DFT results

When gaseous GaBr3(py) (py: pyridine) is calculated with PBE0-D3(BJ), the Ga-L bond length (L bound through Br) is 2.301 angstrom, the Ga-L bond length (L bound through N) is 2.043 angstrom, the partial charge on the central Ga from IAO population analysis is 0.59 e and the Bader charge of the central Ga atom is 1.50 e.